| Compound | Method | Remark | ΔE of reaction with adsorbates at infinite separation [eV] |
|---|---|---|---|
| RuO(CH$_2$CHCHCH$_2$)* dissociation to Ru(CH$_2$CHCHCH$_2$)* + O* at the (0001) surface of ruthenium | RPBE//rev-vdW-DF2 | this method puts whole depositions too far uphill | -0.33 |